1. hydroxylated w-ZnO(0001) with a bridging OH coverage of 5.6 nm⁻², surface Zn atom (bonded to 3 O, and to O of the adsorbate; 1.3 Å below the adsorbate-free surface's top heavy atom) beside intact adsorbed EtOH, surface concentration Γ = 0.92 nm⁻²: HSE06 ΔSCF on r²SCAN+rVV10 geometries (remark: the slab has an unscreened polarization field; the slab's own field lowers the top's lines by roughly 0.2 eV against the substrate's; at best metastable, as a reacted form is lower; a bond of the surface opens) E$_B$(Zn 2p3/2) − E$_B$(substrate Zn 2p3/2) 0.52 eV
2. amorphous InGaZnO4 with 6.9 OH per nm², surface Zn atom (bonded to 4 O, and to O of the adsorbate; 2.5 Å below the adsorbate-free surface's top heavy atom) beside reacted CO (turned into CHO2 (with OH from the slab, on In and Zn)), coverage 0.86 per nm²: r²SCAN ΔSCF on r²SCAN+rVV10 geometries (remark: its lab check passed, but had no case like this; one small patch, and a learned potential made the glass; the surface is metastable, as it has a lower form; other products may be lower) E$_B$(Zn 2p3/2) − E$_B$(substrate Zn 2p3/2) 0.08 eV, Zn 2p3/2 BE shift from the substrate line (initial-state part only) -0.25 eV, final-state (screening) contribution to the Zn 2p3/2 binding energy shift from the substrate line 0.33 eV